Calculated properties

## gaseous LaPhCl2, name: dichloro(phenyl)lanthanum
G0W0@ωB97X-D3(BJ)//ωB97X-D3(BJ) results
remark: not checked against measurements
ionization energy of occupied level 19, counted from the highest, degenerate levels grouped: 23.6 eV
ionization energy of occupied level 20, counted from the highest, degenerate levels grouped: 23.7 eV
ionization energy of occupied level 21, counted from the highest, degenerate levels grouped: 26.4 eV
ionization energy of occupied level 22, counted from the highest, degenerate levels grouped: 26.8 eV
ionization energy of occupied level 23, counted from the highest, degenerate levels grouped: 26.9 eV